{"formula": "triclinic Nb₅Ta₂HfN₈", "sg": "P1, triclinic", "xc": "HSE06", "density of states within about 0.4 eV of the Fermi energy [states/eV per atom]": 0.211}
{"formula": "Ge10Si5C", "sg": "Pm", "case": "neutral Si-on-C antisite, 64-atom cell", "xc": "r²SCAN", "density of states within about 0.4 eV of the Fermi energy [states/eV per atom]": 0.060}
{"formula": "monoclinic ordered Hf₀.₅Ti₀.₅VO₄", "sg": "Pm, monoclinic", "xc": "PBEsol", "density of states within about 0.4 eV of the Fermi energy [states/eV per atom]": 0.220, "degree of spin polarisation around EF [%]": 79.89, "largest local spin magnetic moment μ_spin [μ_B]": 0.996, "E_mix (ref. TiVO₄ and HfVO₄, both Pmc21) [meV per atom]": -0.757}
{"formula": "Ba7Al10", "sg": "R-3m", "xc": "PBEsol", "density of states within about 0.4 eV of the Fermi energy [states/eV per atom]": 0.503}
{"formula": "triclinic In₄Ba₉N", "sg": "P1̄, triclinic", "case": "neutral Ba-on-In antisite defect (BaIn), 28-atom supercell", "xc": "PBEsol", "density of states within about 0.4 eV of the Fermi energy [states/eV per atom]": 0.935}
{"formula": "MoSi2-type PdTi₂", "sg": "I4/mmm, tetragonal", "case": "Mg on the Pd site (MgPd), site fraction 1/9", "xc": "r2SCAN+SOC", "density of states within about 0.4 eV of the Fermi energy [states/eV per atom]": 0.724}
{"formula": "hexagonal GaHf₄GeC₂", "sg": "P6̄m2, hexagonal", "case": "Si on the C site (SiC), site fraction 1/8", "xc": "r²SCAN", "density of states within about 0.4 eV of the Fermi energy [states/eV per atom]": 0.325}
{"formula": "orthorhombic Zn₂Ni₃Y", "sg": "Cmmm, orthorhombic", "xc": "PBEsol", "density of states within about 0.4 eV of the Fermi energy [states/eV per atom]": 0.616}
{"formula": "rhombohedral B₁₃C₂", "xc": "HSE12s", "density of states within about 0.4 eV of the Fermi energy [states/eV per atom]": 0.190}
{"formula": "monoclinic LuY₃LaP₅", "sg": "Cm, monoclinic", "xc": "LDA", "density of states within about 0.4 eV of the Fermi energy [states/eV per atom]": 0.140}
{"formula": "monoclinic ordered NbMoS₃.₅Se₀.₅", "sg": "Pm, monoclinic", "xc": "HISS", "density of states within about 0.4 eV of the Fermi energy [states/eV per atom]": 0.304}
{"formula": "rhombohedral Ti₃Ta₅C₈", "sg": "R3m, rhombohedral", "case": "Nb on the Ta site (NbTa) (site 3 of 5), x_Nb = 6.67%", "xc": "r²SCAN", "density of states within about 0.4 eV of the Fermi energy [states/eV per atom]": 0.277}
{"formula": "trigonal TiSi₂", "sg": "P3₂12, trigonal", "case": "Ni on the Ti site (NiTi), site fraction 1/9", "xc": "r2SCAN+rVV10", "density of states within about 0.4 eV of the Fermi energy [states/eV per atom]": 0.376}
{"formula": "Pt9Zn2In", "sg": "P4/mmm", "xc": "WC", "density of states within about 0.4 eV of the Fermi energy [states/eV per atom]": 0.766}
{"formula": "tetragonal AgRh₂Si", "sg": "P4/mmm, tetragonal", "case": "Al on the Si site (AlSi), site fraction 1/8", "xc": "r2SCAN+D3(BJ)", "density of states within about 0.4 eV of the Fermi energy [states/eV per atom]": 0.460}
{"formula": "hexagonal AgPdLa₂Ge₂", "sg": "P6̄m2, hexagonal", "case": "Au on the Ag site (AuAg), x_Au = 25%", "xc": "PBEsol", "remark": "doubtful", "density of states within about 0.4 eV of the Fermi energy [states/eV per atom]": 0.696}